Calculated properties

Au₂CdPbS₂Se₂ (#42); PET-OMAD-S (machine-learned potential); heat of formation: -0.12 eV/atom
SrCaF₄ (#65); DFT (LDA); heat of formation: -4.08 eV/atom
MgZn₂WAs₄ (#121); DFT (LDA) (remark: doubtful: it includes the strain energy of another functional's geometry); heat of formation: 0.08 eV/atom
LaCuGa₂Al (#44); DFT-PBEsol; heat of formation: -0.57 eV/atom
SrPb2Te3 (P-3m1); rSCAN; heat of formation: -0.99 eV/atom
TiW₅Si₄ (#123); hybrid DFT (HSE06); heat of formation: 0.12 eV/atom
NiAu₃In₂ (#164); SCAN+rVV10; heat of formation: -0.10 eV/atom
VTaP₂ (#164); PET-OMat-S (machine-learned potential); heat of formation: -0.81 eV/atom
Ti₄Mo₃Ir (#47); AM05; heat of formation: -0.33 eV/atom
Cd₄LaY (#216); hybrid DFT (HSE06); heat of formation: -0.36 eV/atom
YInSe2 (R3m); SevenNet-l3i5 (machine-learned potential); heat of formation: -1.27 eV/atom
Cd3ZnS3Se (R3m); DFT-PBEsol; heat of formation: -0.65 eV/atom